DFT results

| crystal | space group | system | functional | result | measured |
|---|---|---|---|---|---|
| In2Ga3As5(100) surface | Imm2 | 6.3 Å thin film | GGA-PBE | surface energy 0.54 J/m2 | - |
| VNiF(11-20) surface | R3m | 5.2 Å thin film | GGA-PBE | density of states within about 0.2 eV of the Fermi level 0.783 states/eV per atom | - |
| BN (boron nitride) | P-6m2 | 2D sheet, N = 2 layers | LDA | cleavage energy 0.19 J/m2 | - |
| In (indium metal) | I4/mmm | (100) face, 15.4 Å thin film | r²SCAN+D4 | work function 3.95 eV | In (tetragonal, I4/mmm): work function 4.12 eV |